First-principles data

Ni₅Al₂Ge (No. 12), arsenic replacing germanium (As_Ge), 1 in every 4 substituted by optB86b-vdW (remark: doubtful: it includes the strain energy of another functional's geometry) => substitution energy 0.47 eV